According to r2SCAN, iodine interstitial migration in orthorhombic TiSi$_2$ [Fddd] (ground state I on a Si site with the Si atom pushed out, axes a < b < c) (remark: not checked against measurements; the small cell strains the interstitial, raising its energy; the small cell strains the saddle, raising its energy; one hop wasn't confirmed by a DFT saddle, so a barrier may be higher; by separate channels that join only at a higher energy) has a classical (010) in-plane migration barrier (no ZPE) of 2.98 eV and a (010) in-plane migration barrier with zero-point correction of 2.97 eV.